First-principles data

Calculations on ordered In0.8Ga0.2P [I-4] with DFT-PBEsol yield a polycrystalline shear wave velocity of 2.752 km/s and a θD from elastic constants of 315.6 K.
Calculations on Hf4CuZn [P4/mmm] with DFT-r2SCAN yield an E_form of -0.18 eV per atom.
With DFT-r2SCAN, we obtain for the neutral zinc vacancy in Ir3Zn [P-6m2] (36-site supercell, μ_Ir at the Ir-rich limit) a defect formation energy of 1.35 eV.
Calculations on CoIn5(100) surface [I4/mcm] (10.4 Å thick film) with DFT-HSE06 yield a calculated VBM–CBM gap of 0.00 eV.
With DFT-HSE06, we obtain for ZrCuGaGe [P4/nmm] a DOS within ~0.4 eV of EF of 0.393 states/eV per atom.
With PBEsol+D3(BJ), we obtain for a two-dimensional (2D) nanosheet of Ga3TeSeS [Cm] (thickness 1 layer) (remark: doubtful) an ionization energy of 5.25 eV.
Calculations on P substituting for Se in Hf6FeSe2 [P31m] (1 in 6) with DFT-HSE06 yield a DOS within ~0.4 eV of EF of 0.404 states/eV per atom.
With HSE12s, we obtain for Na2Li2SrP2(11-20) surface [R-3m] (8.8 Å thick film) a calculated Eg (direct) of 1.448 eV.
Calculations on a palladium atom occupying an aluminum lattice site in MnAl [Pm-3m] (1 in every 16 substituted) with DFT-r2SCAN yield a lattice constant a of 3.041 Å, a ⟨d⟩ from the doped site to its 8 NNs of 2.699 Å and a relative variation of the volume per atom of 0.956 %.
Calculations on TiPd2Sn(100) surface [I4/mmm] (6.4 Å thick film) with DFT-r2SCAN yield a surface energy of 1.54 J m-2.
With PET-OMat-S (machine-learned potential), we obtain for Ca2Mg3Y(110) surface [P4/mmm] (8.1 Å thick film) a surface energy of 0.61 J m-2.
Calculations on F substituting for O (site 2 of 3) in Sr3Cu2O5 [Immm] (1 in 25) with DFT-r2SCAN yield a DOS within ~0.4 eV of EF of 0.190 states/eV per atom.